DFT results

- Sc2Se2Te in Immm, +1.5% biaxial strain in the (100) plane: TASK computed lowest direct bandgap 1.904 eV
- SrCaS4 in P2/c: hybrid DFT (HSE06) computed lowest direct bandgap 3.080 eV
- hexagonal yttrium fluorosulfide in P-6m2: LAK computed lowest direct bandgap 2.501 eV
- rhombohedral ZnAl4P4S in R3m, on the lattice of ZnGa4P4S: optB86b-vdW computed lowest direct bandgap 2.219 eV
- orthorhombic strontium peroxide in Cmcm, +0.75% uniaxial strain along [001]: HSEsol computed lowest direct bandgap 4.738 eV
- trigonal HgZn3S2Te2 in P3m1: HSEsol computed lowest direct bandgap 0.185 eV
- monoclinic Sr2As2O2S3 in C2/m: RS-DDH computed lowest direct bandgap 1.985 eV
- monoclinic Sr3NF3 in P21/m: PBEsol+D3 computed lowest direct bandgap 1.861 eV